First-principles data

r²SCAN predicts that Pt incorporated on the Zn sublattice (PtZn) in cubic ordered ZnSe<sub>0.25</sub>S<sub>0.75</sub> (P-43m) (an ordered alloy) (remark: this charge state isn't settled) has a r<sub>min</sub>(Pt–S), charge state q = +1 of 2.37 Å and a distance of the Pt atom from the lattice site, charge +1 of 0.05 Å.